1. a 2-atom Mn cluster on α-cristobalite SiO2(101) with 2.4 OSiMe3 and 2.4 OH per nm², lowest form found, unreacted with the surface: rev-vdW-DF2 (remark: the same calculation in r2SCAN+rVV10 missed its lab check; an atom lies within the surface; may include a change of the surface itself; rests on an intact structure that is metastable against reacting with the surface) binding energy per atom relative to isolated adatoms (positive = bound) 0.31 eV, E_detach (one atom to an isolated adatom) 0.63 eV
2. adsorbed 3-atom Ag cluster on hydroxylated monoclinic-phase HfO₂(1̄11) carrying 2.3 terminal and 2.3 bridging OH per nm², lowest-energy structure found, unreacted with the surface: DFT (PBEsol) (remark: the same calculation in r2SCAN+rVV10 missed its lab check) binding energy per atom relative to isolated adatoms (positive = bound) 0.96 eV, E_detach (one atom to an isolated adatom) 0.86 eV, excess energy per atom relative to the bulk metal 1.48 eV, binding energy per atom relative to free atoms (positive = bound) 1.61 eV